{"formula": "CdNbPt2", "sg": "P4/mmm, No. 123", "xc": "PBEsol+DMFT", "largest long-lived d-shell local moment in the paramagnetic state [μB]": 0.108, "largest instantaneous d-shell moment m_inst [μB]": 1.725, "quasiparticle mass renormalisation": 1.075}
{"formula": "NbW3Ti2C3", "sg": "P3m1", "case": "on the lattice of NbW3Mo2C3", "xc": "DFT (PBEsol)", "ρab (phonon-limited, 300 K) [μΩ-cm]": 31.63, "c-axis electron-phonon resistivity at 300 K [μΩ-cm]": 33.65, "dimensionless electron–phonon coupling λel-ph": 0.373, "electron mean free path λ (300 K) [nm]": 6.912}